monoclinic Ca3Y4Te8 (C2/m) by r2SCAN+rVV10 -> worst-axis ρ0λ 37.9 ×10⁻¹⁶ Ω m²
K3Na2TlF9 (P-3m1) by r2SCAN -> worst-axis ρ0λ 958 ×10⁻¹⁶ Ω m², charge-current spin polarization Pj -100 %
tetragonal Sr2PdCu3Sn4 (P-4m2) by r2SCAN -> worst-axis ρ0λ 33.4 ×10⁻¹⁶ Ω m²
monoclinic Rh4Pt3Cu (C2/m) by r2SCAN -> worst-axis ρ0λ 10.6 ×10⁻¹⁶ Ω m²
monoclinic Ni4CuGe (C2/m) by r2SCAN -> worst-axis ρ0λ 9.28 ×10⁻¹⁶ Ω m²
hexagonal LaRh6Sn4 (P-6m2) by r2SCAN -> worst-axis ρ0λ 22.4 ×10⁻¹⁶ Ω m²
monoclinic LaCm2N3 (C2/m) by r2SCAN -> worst-axis ρ0λ 129 ×10⁻¹⁶ Ω m², charge-current spin polarization Pj 97 %
orthorhombic TmPd2Si (Pnma) by r2SCAN -> worst-axis ρ0λ 46.4 ×10⁻¹⁶ Ω m²
orthorhombic La3Pt4Sn4 (Immm) by r2SCAN -> worst-axis ρ0λ 32.1 ×10⁻¹⁶ Ω m²
orthorhombic CaMgCu10 (Pmmm) by r2SCAN -> worst-axis ρ0λ 14.3 ×10⁻¹⁶ Ω m²
orthorhombic V2Rh5Pt (Amm2) by r2SCAN -> worst-axis ρ0λ 12.0 ×10⁻¹⁶ Ω m²
monoclinic Au3Ge4 (C2/m) by r2SCAN -> worst-axis ρ0λ 16.3 ×10⁻¹⁶ Ω m²
tetragonal Sc2Rh4GaGe (P4/mmm) by r2SCAN -> worst-axis ρ0λ 28.1 ×10⁻¹⁶ Ω m²
monoclinic MnCo3As4 (P2/m) by r2SCAN -> worst-axis ρ0λ 17.5 ×10⁻¹⁶ Ω m², charge-current spin polarization Pj 51 %
orthorhombic ScPd6Au5 (Immm) by r2SCAN -> worst-axis ρ0λ 22.6 ×10⁻¹⁶ Ω m²
Au2Ga (Cmc21) by r2SCAN -> worst-axis ρ0λ 27.3 ×10⁻¹⁶ Ω m²
tetragonal Y4Mg (I4/mmm) by r2SCAN -> worst-axis ρ0λ 76.9 ×10⁻¹⁶ Ω m², charge-current spin polarization Pj 8 %
Y4CNS2 (P-3m1) by r2SCAN -> worst-axis ρ0λ 145 ×10⁻¹⁶ Ω m²
tetragonal Nb4NiRh4 (I4/mmm) by r2SCAN -> worst-axis ρ0λ 13.6 ×10⁻¹⁶ Ω m²
La2VRh3As4 (P-4m2) by r2SCAN -> worst-axis ρ0λ 75.0 ×10⁻¹⁶ Ω m²
orthorhombic Hf2ZrSe (Cmcm) by r2SCAN -> worst-axis ρ0λ 30.7 ×10⁻¹⁶ Ω m²
Y6AgIn (I4/mmm) by r2SCAN -> worst-axis ρ0λ 283 ×10⁻¹⁶ Ω m²
monoclinic Zr2Ta (Cm) by r2SCAN -> worst-axis ρ0λ 17.2 ×10⁻¹⁶ Ω m²
orthorhombic Sr6IrPt (Amm2) by r2SCAN+rVV10 -> worst-axis ρ0λ 49.1 ×10⁻¹⁶ Ω m²